* 4H-silicon carbide, complex of a C interstitial and a Sc substitutional on Si, 4H polytype, charge -2, Cs symmetry, local vibrational mode: the highest of 3, mainly a stretch of C-C: r2SCAN meta-GGA ¹²C→¹³C isotope shift of the harmonic frequency for the defect's C atom -27.3 cm^-1, ¹²C→¹³C isotope shift of the harmonic frequency for one C atom 1.38 Å from the defect's C -27.8 cm^-1
* wurtzite gallium nitride [P63mc], complex of a N interstitial and a S substitutional on N, charge 0, Cs symmetry, local vibrational mode: the 4th highest of 4, shared by the defect's N and S, in a phonon gap: r2SCAN meta-GGA (remark: its lab check passed, but had no case like this) harmonic frequency shift Δω for ³⁴S relative to ³²S at the defect's sulfur site -1.6 cm^-1, harmonic ¹⁴N → ¹⁵N isotope shift for the defect N atom -5.2 cm^-1
* diamond cubic silicon [Fd-3m], complex of a C interstitial defect and substitutional Ga, charge 0, C2v symmetry, local vibrational mode: the 2nd highest of 2, mainly a stretch of Ga-C: r2SCAN meta-GGA ¹²C→¹³C isotope shift of the harmonic frequency for the defect's C atom -22.3 cm^-1
* β-silicon nitride [P63/m], C substitutional on Si, charge +1, Cs symmetry, local vibrational mode: the highest of 2, mainly a stretch of N-C: r2SCAN meta-GGA ¹²C→¹³C isotope shift of the harmonic frequency for the defect's C atom -30.1 cm^-1, Δω_harm (¹⁴N → ¹⁵N at an N site 1.38 Å from the defect C) -9.1 cm^-1
* monoclinic HfO2 [P21/c], S on O's site next to interstitial H, charge +1, at a 3-fold site of O, C1 symmetry, local vibrational mode: the 2nd highest of 2, a bend or wag of H across its bond to O: r2SCAN meta-GGA change in harmonic vibrational frequency on ¹⁸O labelling of one ¹⁶O lying 0.97 Å from the H of the defect -3.8 cm^-1
* α-Al2O3 [R-3c], N on O's site next to interstitial H, charge 0, C1 symmetry, local vibrational mode: the highest of 3, mainly a stretch of N-H: r2SCAN meta-GGA Δω_harm (H→D at the defect) -917.6 cm^-1, harmonic frequency ratio r = ω(H)/ω(D) for deuterium substitution of the defect's hydrogen 1.372, harmonic ¹⁴N → ¹⁵N isotope shift for the defect N atom -6.8 cm^-1
* low quartz (silica), C interstitial defect, charge -1, C1 symmetry, local vibrational mode: the highest of 2, mainly a stretch of O-C: r2SCAN meta-GGA (remark: its lab check passed, but had no case like this) ¹²C→¹³C isotope shift of the harmonic frequency for the defect's C atom -24.2 cm^-1, change in harmonic vibrational frequency on ¹⁸O labelling of one ¹⁶O lying 1.34 Å from the C of the defect -27.0 cm^-1